Task: estimate the rev-vdW-DF2 on r2SCAN+rVV10 geometries result for isolated Ag atom on suspended pristine graphene (remark: the same calculation in r2SCAN+rVV10 missed its lab check).
Answer: binding energy at the most stable site, relative to the free atom (positive = bound) 0.16 eV and transition-state energy for penetration relative to the free atom 10.60 eV

Q: What does HSE06 on r2SCAN geometries give for an O atom (neighbours In at 2.17 Å (which has 5 O), In at 2.22 Å (5 O), In at 2.28 Å (4 O), In at 2.32 Å (6 O); 3.64 Å from the defect) at an O vacancy (charge 0; the missing O was bonded to 3 In; nearest metals In at 1.5 Å, In at 1.8 Å, In at 3.0 Å, In at 3.6 Å and In at 3.7 Å) in amorphous form of In2O3 (remark: such values missed their lab check; a learned potential made the glass; the sign means little, as η is near 1)?
A: The C_Q(¹⁷O) is -1.47 MHz and the asymmetry parameter of the nuclear quadrupole interaction is 0.72.

Q: What does r2SCAN-D4//ωB97X-D3(BJ) give for the gas-phase ion-pair dissociation e⁻ + BaI2 → BaI⁺ + I⁻ + e⁻ (remark: not checked against measurements)?
A: The 0 K thermochemical threshold energy is 5.79 eV.

Task: estimate the rev-vdW-DF2//r2SCAN+rVV10 result for the reaction O-H* + Hf(NEtMe)4 → O-Hf(NEtMe)3* + HNEtMe (first ligand exchange) on amorphous SiO2 with 4.1 OH/nm² (surface supercell of 1.45 nm²) (remark: not checked against measurements; one patch of a glass that a learned potential made).
Answer: precursor-state adsorption energy before reaction (negative = bound) -1.31 eV, reaction energy after desorption of the gaseous product, relative to the separated reactants -1.96 eV, reaction energy to the adsorbed product state, referenced to the separated reactants, before desorption -2.15 eV and energy needed to release the adsorbed product into the gas phase 0.19 eV

Task: estimate the DFT (LDA) result for the perovskite modification of CaHfO3 (film orientation (110), biaxial strain -2%, space group Pnma (No. 62), pseudocubic frame with a ≤ b, single domain, temperature 0 K, constant strain) (remark: not checked against measurements).
Answer: out-of-plane dielectric constant between fields of ±1 MV/cm 23.9, field-induced polarization perpendicular to the film at 1 MV/cm 2.02 μC/cm² and electrostatic energy density stored at 1 MV/cm along the film normal 1.01 J/cm³

Q: What does r2SCAN on HSE06 geometries give for titanium at an interstitial site in diamond cubic Si (space group No. 227) (net charge +2, S = 1 spin state, roughly trigonal (C_3v))?
A: The total silicon spin population is 0.77 electrons and the total titanium spin population is 1.23 electrons.

Q: What does DFT-PBEsol give for wurtzite ZnO with Be on 8.33% of the cation sites ((0001) film at +1% biaxial strain, one quasi-random Zn44Be4O48 cell) (remark: not checked against measurements)?
A: The c-axis longitudinal acoustic velocity with piezoelectric stiffening is 6.38 km s⁻¹.

Task: estimate the ωB97M-V//r2SCAN+rVV10 result for the reaction N-H* + Ru(EtCp)(dmpd) → N-Ru(dmpd)* + EtCpH (Ru(EtCp)(dmpd) = (2,4-dimethylpentadienyl)(ethylcyclopentadienyl)ruthenium) on AlN(0001) with 3/4 ML NH2 and 1/4 ML NH3 on the top-layer Al atoms (supercell area of 1.00 nm²) (remark: not checked against measurements; the polar slab has an unscreened field).
Answer: reaction energy with the products still adsorbed, referenced to the separated reactants 2.50 eV, overall energy change of reaction from isolated reactants to isolated products 3.85 eV, reaction energy including product desorption, relative to the separated reactants, with the surface annealed 0.46 eV and energy cost of desorbing the volatile by-product 1.34 eV

Q: What does r2SCAN+rVV10//rev-vdW-DF2 give for the loss of one H atom from adsorbed CH3CHO to the Mo(110) surface, leaving CH2CHO* and H* (remark: the same calculation in rev-vdW-DF2 missed its lab check)?
A: The energy barrier for the surface reaction from the adsorbed initial state is 0.33 eV and the saddle-point energy with respect to the gaseous reactant is -2.08 eV.

Q: What does DFT-r2SCAN give for a Zn atom (bonded to 4 O; 3.44 Å from the defect) at an O vacancy (charge 0; the missing O was bonded to 1 In, 1 Ga and 1 Zn; nearest metals Ga at 1.5 Å, Zn at 1.8 Å, In at 1.8 Å, In at 3.4 Å and Zn at 3.4 Å) in InGaZnO4 quenched into the amorphous state at 3 K ps⁻¹ (remark: such values missed their lab check; a learned potential made the glass; the sign means little, as η is near 1)?
A: The zinc-67 quadrupolar coupling C_Q is 20.3 MHz and the asymmetry parameter of the nuclear quadrupole interaction is 0.93.

Task: estimate the LC-ωPBE-D3(BJ)/SMD//B3LYP-D4 with no outer waters result for the aqueous-phase conversion of [Sc(H2O)7]³⁺ to [Sc(C2O4)(H2O)5]⁺ by uptake of C2O4²⁻ and loss of 2 H2O (ligand, in any protonation state: oxalate) (remark: the same calculation in ωB97M-V/SMD missed its lab check; the method's mean absolute error on like measurements is 8.8 log units).
Answer: binding constant expressed as log10 K at 25 °C 22.0

Q: What does ωB97M-V/C-PCM//B3LYP-D4 give for the reaction H3PO4 + Si(OH)2(OSiH3)2 → H2O + Si(OH)(OSiH3)2(OP(O)(OH)2) in water (undissociated species, c = 1 mol/L, pure H2O as implicit solvent only) (remark: checked against only a few measurements)?
A: The Gibbs free energy of reaction at 25 °C is 8.0 kJ mol⁻¹.

Q: What does r2SCAN + T-matrix and Boltzmann transport give for W on Ga's site in zinc-blende GaAs (space group F-43m) (charge +1, 2 unpaired electrons, no free-carrier scattering, 1e20 defects/cm³) (remark: this method missed its lab check on dopants that give free carriers; the defect's scattering is probably a little low; leaves out scattering by the defect's spin or reorientation)?
A: The phonon thermal conductivity at room temperature with defect-induced force-constant changes but no mass difference is 33.7 W/(m·K).

Q: What does HSE06-D3(BJ)//r2SCAN+rVV10 give for the ligand transfer F* + BCl3 → Cl* + BFCl2, which hands Cl to a top Sn atom (originally bonded to 6 F) on SnF4 (001) (cell area 1.65 nm²) (remark: r2SCAN+rVV10 missed its lab check on barriers)?
A: The ΔE‡ relative to the adsorbed state is 0.59 eV, the energy of the transition state relative to the isolated reactants is 0.32 eV, the reverse activation barrier relative to the adsorbed products is 1.56 eV and the overall barrier including desorption (largest rise from any state to a later one) is 0.59 eV.

Q: What does DFT-PBEsol give for diffusion of the Ni self-interstitial along the Σ5 (310)[001] symmetric tilt grain boundary in CsCl-type NiAl (remark: not checked against measurements)?
A: The point-defect segregation energy from bulk NiAl (negative if exothermic) is -3.55 eV.

Q: What does r2SCAN + spin-orbit coupling + Boltzmann transport with a constant relaxation time give for YRhB4 (yttrium rhodium boride) (space group No. 55) (after r2SCAN structural relaxation, unit cell with c < a < b) (remark: the same calculation in r2SCAN missed its lab check on Hall coefficients for a constant mean free path; the mean Hall coefficient's sign depends on the scattering that is assumed)?
A: The ordinary R_H (B ∥ a, B → 0, 295 K) is 2.68 ×10⁻¹⁰ m³/C, the low-field Hall coefficient R_0 for H ∥ b at T = 295 K is 5.98 ×10⁻¹⁰ m³/C, the ordinary Hall coefficient R_0 in the low-field limit (T = 295 K, H ∥ c, negative for electrons) is -3.90 ×10⁻¹⁰ m³/C and the direction-averaged ordinary low-field Hall coefficient R_H at 295 K (negative for electrons) is 1.58 ×10⁻¹⁰ m³/C.